- AlPaO₄ (I4₁/amd, no. 141), temperature: 1200: PET-MAD corrected by r2SCAN, by classical dynamics at 300 K α_L(300 K) from MD with a DFT-corrected MLIP 5.2 ×10⁻⁶ K⁻¹
- AlPO4 (P31), temperature: 1200: PET-MAD corrected by r2SCAN, by classical dynamics at 300 K α_L(300 K) from MD with a DFT-corrected MLIP -2.5 ×10⁻⁶ K⁻¹
- TbBO3 (R-3c), temperature: 1200: PET-OMat corrected by r2SCAN, by classical dynamics at 300 K α_L(300 K) from MD with a DFT-corrected MLIP 10.6 ×10⁻⁶ K⁻¹
- TaVO₅ (Cmcm, no. 63), temperature: 1200: PET-MAD corrected by r2SCAN, by classical dynamics at 300 K α_L(300 K) from MD with a DFT-corrected MLIP -4.0 ×10⁻⁶ K⁻¹
- BeHPO4·5H2O (P1), temperature: 800: PET-MAD corrected by r2SCAN+rVV10, by classical dynamics at 300 K α_L(300 K) from MD with a DFT-corrected MLIP 51.5 ×10⁻⁶ K⁻¹
- hafnon (hafnium orthosilicate), temperature: 1200: PET-MAD corrected by r2SCAN, by classical dynamics at 300 K α_L(300 K) from MD with a DFT-corrected MLIP 4.9 ×10⁻⁶ K⁻¹
- LiGaSi2O6 (Pma2), temperature: 1200: PET-MAD corrected by r2SCAN, by classical dynamics at 300 K α_L(300 K) from MD with a DFT-corrected MLIP 5.1 ×10⁻⁶ K⁻¹
- perovskite potassium tantalum oxide, temperature: 1200: PET-MAD corrected by r2SCAN, by classical dynamics at 300 K α_L(300 K) from MD with a DFT-corrected MLIP 8.2 ×10⁻⁶ K⁻¹
- BeV₂O₆ (P1̄, no. 2), temperature: 800: PET-MAD corrected by r2SCAN, by classical dynamics at 300 K α_L(300 K) from MD with a DFT-corrected MLIP -11.5 ×10⁻⁶ K⁻¹
- barium metatantalate (Cmcm, no. 63), temperature: 1200: PET-MAD corrected by r2SCAN, by classical dynamics at 300 K α_L(300 K) from MD with a DFT-corrected MLIP 9.2 ×10⁻⁶ K⁻¹
- LuCuMo2O8 (P-1), temperature: 1200: PET-MAD corrected by r2SCAN, by classical dynamics at 300 K α_L(300 K) from MD with a DFT-corrected MLIP 11.0 ×10⁻⁶ K⁻¹
- GaVO4 (Fd-3m), temperature: 1200: PET-MAD corrected by r2SCAN, by classical dynamics at 300 K α_L(300 K) from MD with a DFT-corrected MLIP 2.0 ×10⁻⁶ K⁻¹